According to r²SCAN, Sn8Co (P-62m, hexagonal) has a Vzz at the Co nucleus of -0.40 ×10²¹ V/m², a Co quadrupolar asymmetry parameter ηQ of 0.00, a Co quadrupolar coupling magnitude of 4.10 MHz and a highest Co NQR frequency of 0.880 MHz.
At the r²SCAN level, In5Au2Sr (Immm, orthorhombic) shows a Vzz at the Sr nucleus of 5.44 ×10²¹ V/m², a Sr quadrupolar asymmetry parameter ηQ of 0.06, a Sr quadrupolar coupling magnitude of 40.1 MHz and a highest Sr NQR frequency of 6.69 MHz.
According to r²SCAN, Zr4Ge2CN (P-3m1) has a Vzz at the Ge nucleus of -20.0 ×10²¹ V/m², a Ge quadrupolar asymmetry parameter ηQ of 0.00, a Ge quadrupolar coupling magnitude of 95.0 MHz, a highest Ge NQR frequency of 15.8 MHz, a Vzz at the C nucleus of 0.16 ×10²¹ V/m² and a C quadrupolar asymmetry parameter ηQ of 0.00.
At the r²SCAN level, ScTaNb4 (P-1) shows a Vzz at the Sc nucleus of -2.03 ×10²¹ V/m², a Sc quadrupolar asymmetry parameter ηQ of 0.82, a Sc quadrupolar coupling magnitude of 10.8 MHz, a highest Sc NQR frequency of 2.14 MHz, a Vzz at the Ta nucleus of 10.4 ×10²¹ V/m² and a Ta quadrupolar asymmetry parameter ηQ of 0.58.
At the r2SCAN+rVV10 level, CH2ClF (P2_1, monoclinic) shows a Vzz at the F nucleus of 28.4 ×10²¹ V/m² and a F quadrupolar asymmetry parameter ηQ of 0.12.
According to r²SCAN, In3NiY3Ge2 (P-62m, hexagonal) has a Vzz at the Y nucleus of -0.89 ×10²¹ V/m², an Y quadrupolar asymmetry parameter ηQ of 0.64, a Vzz at the Ni nucleus of 0.80 ×10²¹ V/m², a Ni quadrupolar asymmetry parameter ηQ of 0.25, a Ni quadrupolar coupling magnitude of 3.13 MHz and a highest Ni NQR frequency of 1.58 MHz.
According to r²SCAN, PtAgCsF6 (P312, trigonal) has a Vzz at the F nucleus of 20.4 ×10²¹ V/m² and a F quadrupolar asymmetry parameter ηQ of 0.20.
According to r²SCAN, Y3Pd2AuIn3 (P-62m) has a Vzz at the Y nucleus of 2.94 ×10²¹ V/m², an Y quadrupolar asymmetry parameter ηQ of 0.43, a Vzz at the Pd nucleus of 16.6 ×10²¹ V/m², a Pd quadrupolar asymmetry parameter ηQ of 0.00, a Pd quadrupolar coupling magnitude of 264 MHz and a highest Pd NQR frequency of 79.3 MHz.